DFT results

MnMo2O7 (R-3) | r2SCAN+U | maximum local magnetic moment: 4.19 μ_B | saturation magnetic polarisation J_s: 0.00 T | energy advantage of parallel spin alignment over the best alternative arrangement: -3 meV per magnetic atom
GdScSb (P4/nmm) | r2SCAN meta-GGA | maximum local magnetic moment: 7.35 μ_B | saturation magnetic polarisation J_s: 0.07 T | absolute spin polarisation at the Fermi level: 42 % | energy advantage of parallel spin alignment over the best alternative arrangement: -40 meV per magnetic atom
FeThI4Cl2 (C2/c) | r2SCAN+U (remark: the magnetic order is undecided) | maximum local magnetic moment: 3.61 μ_B | saturation magnetic polarisation J_s: 0.00 T | energy advantage of parallel spin alignment over the best alternative arrangement: 0.0 meV per magnetic atom
Eu2(CN2)Cl2 (C2/m) | DFT (PBE) | maximum local magnetic moment: 6.74 μ_B | saturation magnetic polarisation J_s: 1.11 T | energy advantage of parallel spin alignment over the best alternative arrangement: 1 meV per magnetic atom
Fe2OF4 (P2/m) | PBE+U | maximum local magnetic moment: 3.85 μ_B | saturation magnetic polarisation J_s: 0.00 T | energy advantage of parallel spin alignment over the best alternative arrangement: -250 meV per magnetic atom
Li3Mn2Ga3O8 (Pm) | r2SCAN+U | maximum local magnetic moment: 3.97 μ_B | saturation magnetic polarisation J_s: 0.00 T | energy advantage of parallel spin alignment over the best alternative arrangement: -122 meV per magnetic atom
CrPdAs (P-62m) | DFT (PBE) | maximum local magnetic moment: 3.16 μ_B | saturation magnetic polarisation J_s: 0.79 T | absolute spin polarisation at the Fermi level: 31 % | energy advantage of parallel spin alignment over the best alternative arrangement: 98 meV per magnetic atom
SrMn2O4 (P21/m) | r2SCAN+U+rVV10 | maximum local magnetic moment: 3.30 μ_B | saturation magnetic polarisation J_s: 0.00 T | energy advantage of parallel spin alignment over the best alternative arrangement: -55 meV per magnetic atom
arsenopyrite-type FeAsTe | r2SCAN+rVV10 | maximum local magnetic moment: 0.86 μ_B | saturation magnetic polarisation J_s: 0.00 T | absolute spin polarisation at the Fermi level: 0.0 % | energy advantage of parallel spin alignment over the best alternative arrangement: -29 meV per magnetic atom
Li3CuF6 (R3) | r2SCAN meta-GGA (remark: the magnetic order is undecided) | maximum local magnetic moment: 1.22 μ_B | saturation magnetic polarisation J_s: 0.25 T | energy advantage of parallel spin alignment over the best alternative arrangement: 0.0 meV per magnetic atom
CeOs2B2 (Fddd) | r2SCAN meta-GGA | maximum local magnetic moment: 0.54 μ_B | saturation magnetic polarisation J_s: 0.07 T | absolute spin polarisation at the Fermi level: 62 % | energy advantage of parallel spin alignment over the best alternative arrangement: 2 meV per magnetic atom
Li2V5F12 (R-3) | r2SCAN+rVV10 (remark: the magnetic order is undecided) | maximum local magnetic moment: 2.22 μ_B | energy advantage of parallel spin alignment over the best alternative arrangement: -174 meV per magnetic atom
Ba7NiIn2 (Imm2) | r2SCAN meta-GGA | maximum local magnetic moment: 0.26 μ_B | saturation magnetic polarisation J_s: 0.02 T | absolute spin polarisation at the Fermi level: 34 % | energy advantage of parallel spin alignment over the best alternative arrangement: 15 meV per magnetic atom
EuNi2B6 (Cmmm) | DFT (PBE) | maximum local magnetic moment: 6.38 μ_B | saturation magnetic polarisation J_s: 0.87 T | absolute spin polarisation at the Fermi level: 49 % | energy advantage of parallel spin alignment over the best alternative arrangement: 2 meV per magnetic atom
AgMnO2 (C2/m) | r2SCAN+U+rVV10 | maximum local magnetic moment: 3.34 μ_B | saturation magnetic polarisation J_s: 0.00 T | energy advantage of parallel spin alignment over the best alternative arrangement: -32 meV per magnetic atom
Ba2NiH5 (Pmn21) | r2SCAN meta-GGA | maximum local magnetic moment: 0.68 μ_B | saturation magnetic polarisation J_s: 0.00 T | energy advantage of parallel spin alignment over the best alternative arrangement: -21 meV per magnetic atom